- third transition state in the aqueous oxidation of the Si-Si bond of Si(SiH3)F2-SiH3 (a cluster model of silicon) by HO2⁻, no further explicit waters, etchant at 1 mol/L, multistep oxidation; at this point: Si-O forms, Si-Si breaks and O-O breaks: ωB97M-V/SMD//B3LYP-D4 Wiberg bond index of the Si–Si bond to the leaving group 0.66, central Si atomic charge (IAO) 1.04 e, charge of the departing Si atom in the intrinsic atomic orbital basis 0.66 e, bond order (Wiberg) of the nascent Si–O bond 0.14